Calculated properties

Calculations on arsenic on the germanium site (4-fold site) in La2Rh4ZnGe3 (#21) (1 in 9) with r2SCAN yield a substitution energy of -0.5 eV.
With HSE06, we obtain for iridium on the ruthenium site in La5Ru2 (#2) (1 in 8) a substitution energy of -1.1 eV.
With r2SCAN, we obtain for zirconium on the calcium site in CaAgZn4 (#216) (1 in 4) (remark: doubtful) a substitution energy of 0.3 eV.
With r2SCAN, we obtain for magnesium on the silver site in stannite Ag2CdGeSe4 (1 in 8) a substitution energy of -1.6 eV.